DFT results

Compound & Case & Theory & Remark & Quadrupole coupling C_Q of ¹⁷O [MHz] \\
\hline
InGaZnO4 (amorphous, low density, 5.53 g/cm³) & O atom (bonded to 2 In and 1 Ga; to 2 In and 2 Ga without the defect; 2.57 Å from the defect) at an O vacancy holding one H (charge +1; as H on metal; the missing O was bonded to 1 In and 2 Ga; nearest metals Ga at 1.8 Å, Ga at 1.8 Å, In at 2.2 Å, Zn at 3.4 Å and In at 3.4 Å) & LAK on r²SCAN geometries & such values missed their lab check; a learned potential made the glass & 4.89 \\
In-Ga-Zn oxide (amorphous, 2:2:1 metal atomic ratio) & O atom (bonded to 1 In and 2 Ga at 1.85 to 2.15 Å), defect-free, quenched sample 6 & r²SCAN with semicore states & such values missed their lab check; a learned potential made the glass & 5.01 \\
amorphous Ga2O3 & O atom (bonded to 3 Ga at 1.86 to 2.05 Å), defect-free, quenched sample 3 & LAK on r²SCAN geometries & such values missed their lab check; a learned potential made the glass & 6.19 \\
amorphous In-Ga-Zn oxide (In:Ga:Zn = 4:2:3) & O atom (bonded to 4 In; 3.42 Å from the defect) at interstitial H (charge -1; as a hydroxyl; nearest metals In at 2.6 Å, In at 2.7 Å, In at 3.0 Å, Zn at 3.0 Å and In at 3.2 Å) & HSE06 on r²SCAN geometries & such values missed their lab check; a learned potential made the glass; metals trap two of the electrons, and in HSE06 such forms are almost never as stable as charge +1 & 2.44 \\